Computed values

| Formula | Space group | System | Method | Remark | Result | expt. |
|---|---|---|---|---|---|---|
| wurtzite gallium monophosphide | - | shear strain of +3% between the [1-100] and [0001] directions | LDA | - | hole conductivity effective mass (directional harmonic mean) 0.263 m₀; ΔE vs. the undeformed cell 2.387 meV per atom; shearing stress (τ) 1.269 GPa | unstrained GaP (F-43m): hole mass = 0.6 m_e (weighted average) |
| K<sub>2</sub>Cs<sub>4</sub>SbP | P-6m2 | ε_[0001] = +1%, uniaxial | HSE06 | doubtful | hole conductivity effective mass (directional harmonic mean) 1.419 m₀ | - |
| Cd<sub>3</sub>GeS<sub>3</sub>Te | Amm2 | (001) in-plane biaxial strain of -3% | HLE17 | - | hole conductivity effective mass (directional harmonic mean) 0.734 m₀ | - |
| Sn<sub>2</sub>MgPbSeS<sub>3</sub> | Cm | - | MGGAC | - | hole conductivity effective mass (directional harmonic mean) 0.218 m₀ | - |